Computed values

Crystal & Space group & Case & Functional & Result \\
\hline
orthorhombic Lu$_{2}$Mn$_{3}$NiSn$_{4}$ & C222, orthorhombic & on the lattice of Lu2Mn3NiGe4 & DFT-PBEsol & average nearest-neighbour interatomic distance 2.479 Å; average Sn-site bond length (5 nearest neighbors) 2.382 Å \\
rhombohedral ordered Sn$_{0.125}$Si$_{0.875}$ & R3m, rhombohedral & on the lattice of GeSi7 & DFT-r2SCAN & average nearest-neighbour interatomic distance 2.329 Å; average Sn-site bond length (4 nearest neighbors) 2.476 Å \\